| compound | case | functional | remark | E_TS − E(gas-phase reactant) [eV] |
|---|---|---|---|---|
| the reaction MoO2F2* → MoOF2* + O* on Mo(110) precovered with 23.2 B per nm² | 1.12 nm² cell | rev-vdW-DF2 | this method missed its lab check on clean surfaces' barriers | -1.08 |
| the reaction Ru(EtCp)2* → Ru(cyclo[C(CHCH3)CHCHCHCH])(EtCp)* + H* on Ru(0001) precovered with 3.8 NH per nm² | 1.59 nm² cell | rev-vdW-DF2 | this method missed its lab check on clean surfaces' barriers; any barrier to entering the layer is left out | -0.35 |